Computed values

terbium lutetium bromide TbLuBr3 in C2/m, compare: mixture by RPBE (remark: 4f levels left out) → RPBE equilibrium volume 38.89 Å3/atom, formation energy computed using the RPBE functional -1.429 eV per atom
intermetallic Hf2TaW3 in P6_3/mmc, (11-22) surface plane by DFT-r2SCAN → E_surf 2.90 J m-2
ordered PtGe0.5Si0.5 in P2_1/m, (001) surface plane by DFT-PBEsol → E_surf 1.10 J m-2
strontium ruthenium antimonide SrRuSb in P4/nmm by r²SCAN+rVV10 → net spin moment 0.00 μB/atom
RbYTe2 in R-3m by the study of doping limits (r²SCAN+rVV10, against HSE06's band edges) → p-type Fermi level limit above Ev -0.50 eV, n-type doping limit (E_CBM − EF) -0.90 eV
LiCa3YMg3SeS7 in Pm by DFT-r2SCAN → density 2.65 g/cm^3, E_compound − E_competing phases 57 meV per atom, energy of cohesion 4.52 eV per atom
Al35P36H3 in P3m1 by DFT-r2SCAN → atomic volume 20.1 Å3/atom
tetragonal PtS by DFT-HSE06 → calculated direct band gap 1.78 eV, calculated Eg^SOC 1.46 eV; vs observed: band gap 0.64 eV (tetragonal, B17, polycrystal, thermal gap, p-type), optical gap 0.8 eV (298 K)
lanthanum tantalum oxide LaTaO4 in P2_1 by DFT-HSE06 → calculated direct band gap 4.99 eV, calculated Eg^SOC 4.93 eV, density 7.76 g/cm^3, E_compound − E_competing phases -52 meV per atom
intermetallic Ni2GaSn2 in P-3m1 by DFT-r2SCAN → density 8.41 g/cm^3, E_compound − E_competing phases 150 meV per atom, energy of cohesion 3.84 eV per atom, density of states at the Fermi energy 0.53 per eV per atom
Zr3N4 in Cmmm, (201) surface by DFT-r2SCAN → molecular NH3 adsorption energy (DFT, r2SCAN) -1.20 eV
intermetallic RbAu in Cmcm by HSE06+D3 → formation enthalpy -0.13 eV per atom
aluminum telluride AlTe in P6_3/mmc by DFT-HSE06 → calculated direct band gap 2.53 eV
tantalum telluride TaTe2 in P-1 by r²SCAN+D4 → sliding energy barrier 1.78 meV/Å^2, interlayer slip barrier (harder-to-shear interface if there are two) 1.78 meV/Å^2
Ge3As2Te6 in C2/m by rev-vdW-DF2 → density 6.11 g/cm^3, density of states at the Fermi energy 0.072 per eV per atom; vs observed: Ge3As2Te6 (trigonal, R-3m): density 6.29 g/cm³ (X-ray density)
yttrium silver bromide YAgBr4 in Cmmm by HSEsol → net spin moment 0.00 μB/atom
intermetallic La2PtAuBi2 in P-3m1, (01-14) surface plane by DFT-r2SCAN → molecular H2 adsorption energy (DFT, r2SCAN) -0.12 eV
NbGaGe in Cmcm by DFT-r2SCAN → formation enthalpy -0.35 eV per atom
Er3CoI3 in P21/m by DFT-HSE06 (remark: 4f levels left out) → calculated band gap 0.00 eV
B4As3P in Pmn2_1 by DFT-HSE06 → atomic volume 13.0 Å3/atom
CaBi6O4(PO4)4 in P-1, (001) surface plane, against: InP by DFT-r2SCAN (remark: about 1.2 eV more on a face of like energy) → ionization energy (IE) calculated with a semilocal XC functional 6.04 eV, electron affinity (semilocal DFT) 1.88 eV
ordered Cs0.5Rb1.5Y2Ti3O10 in P1 by DFT-r2SCAN → atomic volume 13.5 Å3/atom
In8Ga16AsN23 in Pm by HSEsol → formation enthalpy -0.39 eV per atom
intermetallic Ni11Pd6Au4 in C2/m by DFT-r2SCAN (remark: the magnetic order is undecided) → net spin moment 0.47 μB/atom
titanium cobalt silicide Ti8Co15Si8 in F-43m, (100) surface plane by DFT-r2SCAN → E_surf 2.67 J m-2
Li6Hf2TiN6 in P-31m by DFT-r2SCAN → net spin moment 0.00 μB/atom
cesium praseodymium bromide CsPrBr4 in P4/nbm by r²SCAN+rVV10 → electron effective mass m* 1.13 m₀
smithsonite (ZnCO3) in R-3c by DFT-r2SCAN → calculated direct band gap 5.34 eV
CuGaAl2Si2O10 in Pca2_1 by DFT-r2SCAN → net spin moment 0.00 μB/atom
intermetallic Fe8Ga in C2/m, (10-1) surface plane by DFT-r2SCAN → E_vac − EF 3.91 eV
Be2Si in Fm-3m by DFT-r2SCAN → atomic volume 12.3 Å3/atom
calcite-type InBO3 by DFT-r2SCAN → density 5.50 g/cm^3, E_compound − E_competing phases -90 meV per atom, energy of cohesion 5.68 eV per atom